Calculated properties

cubic Ga<sub>2</sub>NTi<sub>3</sub> (P4<sub>1</sub>32), (001)-oriented surface, t<sub>film</sub> = 8.5 Å | r2SCAN+rVV10 (remark: doubtful: it includes the strain energy of another functional's geometry) | surface energy 2.42 J/m2
triclinic HMgNa<sub>3</sub>O<sub>8</sub>P<sub>2</sub> (P-1), neutral V<sub>P</sub> center, 45-site supercell | HSE06 (remark: doubtful) | calculated widest gap near the Fermi level 3.419 eV
triclinic Ge<sub>5</sub>Sn<sub>2</sub> (P-1) | OFR2 | density of states within about 0.4 eV of the Fermi level 0.070 states/eV per atom
rhombohedral Al<sub>4</sub>C<sub>5</sub>Zr<sub>2</sub> (R-3m) | PBEsol | density of states within about 0.4 eV of the Fermi level 0.174 states/eV per atom